uncovered, distorted (100) face of TaN in its cubic phase, Cl atom (bonded to Ta of the surface) of adsorbed atomic Cl, θ = 0.65 nm⁻²
functional: r²SCAN on r²SCAN+rVV10 geometries
remark: the thin slab distorts; the surface is metastable, as it has a lower form
Bader charge on Cl in the ground state: -0.67 e
Bader charge on core-ionised Cl, counting the hole's positive charge: -0.01 e
increase in the adsorbate's Bader electron population with the core hole (an overestimate of the charge transfer): 0.34

1 ML H(fcc)/Ru(0001), Cl atom (bonded to Ga; one of 3 alike) of intact adsorbed GaCl3, θ = 0.99 nm⁻²
functional: r²SCAN on r²SCAN+rVV10 geometries
Bader charge on Cl in the ground state: -0.57 e
Bader charge on core-ionised Cl, counting the hole's positive charge: 0.06 e
increase in the adsorbate's Bader electron population with the core hole (an overestimate of the charge transfer): 0.49

one chlorine atom introduced into the amorphous Ru72B28 structure, one cell, ground-state site, nearest neighbors Ru at 2.30, 2.30, 2.32, 2.33, 2.49 and 2.85 Å
functional: DFT (r2SCAN)
remark: a most stable site has a host atom moved to another place, and a lower one may have been missed; a learned potential made the glass
AIM charge of Cl: -0.49 e
estimated chlorine partial volume v_Cl: 17.0 Å³
largest displacement magnitude among host atoms (on B): 2.74 angstrom

clean anatase TiO2(101) surface, Cl atom (bonded to Mo, and to Ti of the surface; Cl-Mo 2.43 Å, Cl-surface Ti 2.65 Å) of intact adsorbed MoOCl4, θ = 0.86 nm⁻²
functional: r²SCAN on r²SCAN+rVV10 geometries
remark: partly dissociated, with a bond stretched by over 18%; at best metastable, as a reacted form is lower
Bader charge on Cl in the ground state: -0.55 e
Bader charge on core-ionised Cl, counting the hole's positive charge: 0.05 e
increase in the adsorbate's Bader electron population with the core hole (an overestimate of the charge transfer): 0.21

α-cristobalite SiO2(101) surface with 4.9 single silanol groups per nm², Cl atom (bonded to In; accepting 2 H bonds from O) of intact adsorbed InMe2Cl, θ = 0.61 nm⁻²
functional: r²SCAN on r²SCAN+rVV10 geometries
Bader charge on Cl in the ground state: -0.70 e
Bader charge on core-ionised Cl, counting the hole's positive charge: 0.05 e
increase in the adsorbate's Bader electron population with the core hole (an overestimate of the charge transfer): 0.11

clean (111) surface of copper, Cl atom (bonded to Si) of intact adsorbed SiCl3, θ = 1.14 nm⁻²
functional: r²SCAN on r²SCAN+rVV10 geometries
Bader charge on Cl in the ground state: -0.74 e
Bader charge on core-ionised Cl, counting the hole's positive charge: -0.06 e
increase in the adsorbate's Bader electron population with the core hole (an overestimate of the charge transfer): 0.61

one chlorine atom introduced into the amorphous Ta50N32O18 structure, in one simulation cell, at the energetically most favorable site, 2.47, 2.55, 2.75 and 2.77 Å from neighboring Ta atoms
functional: DFT (r2SCAN)
remark: a most stable site has a host atom moved to another place, and a lower one may have been missed; a learned potential made the glass
AIM charge of Cl: -0.68 e
estimated chlorine partial volume v_Cl: -1.4 Å³
largest displacement magnitude among host atoms (on N): 3.48 angstrom

aminated monoclinic HfO2(001), with 3.8 bridging NH2 and 3.8 bridging OH per nm², Cl atom (bonded to Mo, and to Hf of the surface; accepting an H bond from N) of intact adsorbed MoO2Cl2, coverage 0.95 per nm²
functional: r²SCAN on r²SCAN+rVV10 geometries
remark: the surface is metastable, as it has a lower form
Bader charge on Cl in the ground state: -0.67 e
Bader charge on core-ionised Cl, counting the hole's positive charge: 0.02 e
increase in the adsorbate's Bader electron population with the core hole (an overestimate of the charge transfer): 0.19